formula; symmetry; method; result
WO₂I₂; P4/mmm; r²SCAN+rVV10; N(EF) with SOC 0.20 per eV per atom
V₆SnP; Pm3̄; DFT (r2SCAN); N(EF) with SOC 0.84 per eV per atom
Co₂IrPt₃; Cmmm; DFT (r2SCAN); "N(EF) with SOC 0.84 per eV per atom; cohesive energy including spin-orbit coupling 5.22 eV/atom"
TlBa₂Ca₃Cu₄O₁₁; Pmm2; DFT (r2SCAN); N(EF) with SOC 0.15 per eV per atom
SrRh6Sn6; Immm; DFT (r2SCAN); N(EF) with SOC 0.31 per eV per atom
FePt3; Pmmm; DFT (r2SCAN); "N(EF) with SOC 0.76 per eV per atom; cohesive energy including spin-orbit coupling 5.22 eV/atom"
Y₆TeSe₃S₂; C2/m; DFT (r2SCAN); N(EF) with SOC 0.45 per eV per atom
ScSn₅; Cmmm; DFT (r2SCAN); N(EF) with SOC 0.59 per eV per atom
TiAuZn; P6₃/mmc; DFT (r2SCAN); N(EF) with SOC 0.53 per eV per atom
NiAu3Sn6; P21/c; DFT (r2SCAN); N(EF) with SOC 0.39 per eV per atom
Ca₂Au₄ZnAl₃; P4̄m2; DFT (r2SCAN); N(EF) with SOC 0.47 per eV per atom
MnRhPt₂; Cmmm; DFT (r2SCAN); "N(EF) with SOC 0.71 per eV per atom; cohesive energy including spin-orbit coupling 5.12 eV/atom"
La₂CoZnTe; P4/mmm; r²SCAN+rVV10; N(EF) with SOC 0.44 per eV per atom
TiTaW; P3m1; DFT (r2SCAN); "N(EF) with SOC 0.96 per eV per atom; cohesive energy including spin-orbit coupling 6.61 eV/atom"
ScIr₂Al; P4/mmm; DFT (r2SCAN); "N(EF) with SOC 0.10 per eV per atom; cohesive energy including spin-orbit coupling 6.14 eV/atom"
Hf4Ir2Cu3; P-3m1; DFT (r2SCAN); "N(EF) with SOC 0.55 per eV per atom; cohesive energy including spin-orbit coupling 5.89 eV/atom"